Calculated properties

Q: What does mBEEF give for CuInSnSe4 [Imma] (remark: doubtful: it includes the strain energy of another functional's geometry)?
A: The formation energy is -0.37 eV/atom.

Q: What does vdW-DF3-opt2 give for the (100) face of VCoNi2Si5 [Imm2] (5.7 Å film)?
A: The WF is 4.97 eV.

Task: estimate the HSE result for the (110) surface of GaSn2Sb [I-42d] (11.2 Å film).
Answer: calculated E_gap 0.00 eV

Task: estimate the r2SCAN+SOC result for a neutral N antisite on the C site (next to 6 Hf) in ordered Hf1.5Ti0.5CN [P4/mmm] (32-atom cell, from the pure elements).
Answer: ΔEf -1.58 eV